Calculated properties

Crystal & Method & Remark & Standard deviation over sites of the lowest single-hop barrier (charge 0, H moves among the metals) [eV] & Standard deviation over sites of the lowest single-hop barrier (charge 0, from two H on metals to one H on metal and a hydroxyl) [eV] & Standard deviation over sites of the lowest single-hop barrier (charge 0, from two H on metals to H2) [eV] \\
\hline
O vacancy occupied by two H in amorphous In-Ga oxide with In:Ga = 1:5 & HSE06 (relaxed in HSE06) & a learned potential made the glass; not checked against measurements & 0.38 & 0.37 & 0.28 \\